DFT results

ωB97M-V/SMD//B3LYP-D4 with no outer waters predicts that the displacement of one H2O from [Ni(H2O)6]²⁺(aq) by C2F3O2⁻(aq) to form [Ni(C2F3O2)(H2O)5]⁺(aq) (ligand, in any protonation state: trifluoroacetate) (remark: this method missed its lab check; the method's mean absolute error on like measurements is 8.1 log units) has a log₁₀ K_bind (25 °C) of 3.6 and a ΔrG⦵(25 °C) of -20.6 kJ/mol.
RPBE//r2SCAN+rVV10 predicts that the etch step (*O)2Si(OH)2 + HF(g) + H2O(g) → (*O)2SiF(OH) + H2O(g) + H2O(g) (HF replacing OH, with H2O as the proton's relay) on amorphous SiO2 with 4.1 OH per nm² (at a site where one Si atom starts bonded to O at 1.60, O at 1.63, O at 1.64, O at 1.64 Å, 1.45 nm² cell) (remark: not checked against measurements; one patch of a glass that a learned potential made; one site of one small amorphous model; the surface is metastable, as it has a lower form) has a ΔEco-ads of the two molecules prior to reaction (negative means binding) of -0.85 eV, an energy of reaction between the separated reactants and the separated products of -0.12 eV, a reaction energy from the separated reactants to the separated products, at the best site found of -0.41 eV, a final-state energy before desorption, relative to the separated reactants of -0.13 eV and an energy change on desorption of both gaseous products of 0.01 eV.